W₂Mo₂Ge₃Si₅ [Amm2, No. 38], W-site Sn (next to 3 Ge and 7 Si), x_Sn = 25% by revPBE => density of states within about 0.4 eV of the Fermi level 0.356 states/eV per atom